Calculated properties

| crystal | space group | system | functional | result | experimental value |
|---|---|---|---|---|---|
| Li2MgSiO4 | Pmn21 | - | r2SCAN | density 2.68 g/cm³; energy above competing phases -21 meV/atom; cohesive energy 5.43 eV/atom | - |
| NiRh2Se4 | C2/m, no. 12 | - | r2SCAN | density 7.48 g/cm³; energy above competing phases 49 meV/atom; cohesive energy 4.10 eV/atom; states at Fermi level 0.31 per eV per atom | - |
| LaF3 | P6_3/mmc, no. 194 | treated as non-magnetic | r2SCAN | density 5.92 g/cm³; cohesive energy 6.13 eV/atom | LaF3 (P-3c1): density 5.94 g/cm³ (given as specific gravity), cohesive energy 6.13 eV per atom (heats of formation) |
| Na2Ge | P4/nmm, no. 129 | - | PBE | density 2.51 g/cm³; energy above competing phases 241 meV/atom; cohesive energy 1.83 eV/atom; states at Fermi level 0.74 per eV per atom | - |
| tetragonal LiBO2 | - | - | r2SCAN | density 2.90 g/cm³; energy above competing phases -25 meV/atom; cohesive energy 5.92 eV/atom | LiBO2 (P21/c): density 2.18 g/cm³ |
| FeVO4 | I4_1md, no. 109 | - | r2SCAN | density 4.75 g/cm³; cohesive energy 5.53 eV/atom | FeVO4 (P-1): density 3650 kg/m³, or 3.65 g/cm³ |
| AgPbBiTe3 | Imm2, no. 44 | - | r2SCAN+rVV10 | density 8.16 g/cm³; cohesive energy 2.97 eV/atom; states at Fermi level 0.057 per eV per atom | - |
| Sr2MnPdO5 | P4/mmm, no. 123 | - | r2SCAN | density 6.12 g/cm³; energy above competing phases 89 meV/atom; cohesive energy 5.02 eV/atom; states at Fermi level 0.13 per eV per atom | - |
| TiAlGe | I4_1/amd, no. 141 | - | r2SCAN | density 5.11 g/cm³; cohesive energy 4.38 eV/atom; states at Fermi level 0.59 per eV per atom | - |
| MgHf3OsRh3 | P4/nmm, no. 129 | - | PBE | density 13.01 g/cm³; cohesive energy 6.58 eV/atom; states at Fermi level 0.59 per eV per atom | - |
| Rb2CrCl4 | P2_1/c, no. 14 | - | r2SCAN+U+rVV10 | density 2.92 g/cm³; energy above competing phases 42 meV/atom | Rb2CrCl4 (phase not stated): density 2.91 g/cm³ |
| YMn2P2 | I4/mmm | - | r2SCAN | density 5.38 g/cm³; energy above competing phases 152 meV/atom; cohesive energy 4.40 eV/atom; states at Fermi level 0.54 per eV per atom | - |
| LiCr2AsO6 | R3, no. 146 | - | r2SCAN+U | density 5.04 g/cm³; energy above competing phases 64 meV/atom | - |
| Sc2Bi | I4/mmm, no. 139 | - | r2SCAN | density 6.66 g/cm³; energy above competing phases 29 meV/atom; cohesive energy 4.08 eV/atom; states at Fermi level 0.70 per eV per atom | - |
| Hf2ReCu | Fm-3m | - | r2SCAN | density 14.68 g/cm³; cohesive energy 6.34 eV/atom; states at Fermi level 0.59 per eV per atom | - |
| Rb2BeF4 | Pnma, no. 62 | - | r2SCAN | density 3.73 g/cm³; energy above competing phases -37 meV/atom; cohesive energy 4.57 eV/atom | - |
| V2F7 | C2/c, no. 15 | - | r2SCAN+U | density 3.03 g/cm³; energy above competing phases 7 meV/atom | - |
| GdNiIrSi2 | I-4m2, no. 119 | - | r2SCAN | density 9.72 g/cm³; energy above competing phases 35 meV/atom; cohesive energy 5.99 eV/atom; states at Fermi level 0.39 per eV per atom | - |
| Sr2InTaO6 | C2/m, no. 12 | - | r2SCAN | density 7.00 g/cm³; energy above competing phases -39 meV/atom; cohesive energy 6.07 eV/atom | - |
| Li2V5F12 | P312 | - | PBE | density 3.65 g/cm³; energy above competing phases 133 meV/atom; cohesive energy 4.84 eV/atom | - |
| La3Pd3Bi2Sb | Cmc21 | no spin | r2SCAN | density 9.00 g/cm³; cohesive energy 4.59 eV/atom; states at Fermi level 0.07 per eV per atom | - |
| CaMoN2 | P6_3mc, no. 186 | - | r2SCAN | density 6.04 g/cm³; energy above competing phases 35 meV/atom; cohesive energy 5.37 eV/atom | - |
| YRu2B2 | Fddd, no. 70 | - | r2SCAN | density 7.28 g/cm³; energy above competing phases -47 meV/atom; cohesive energy 6.44 eV/atom; states at Fermi level 0.26 per eV per atom | - |
| Cs2AgCl3 | Pnma, no. 62 | - | r2SCAN+rVV10 | density 3.95 g/cm³; energy above competing phases 6 meV/atom; cohesive energy 3.23 eV/atom | - |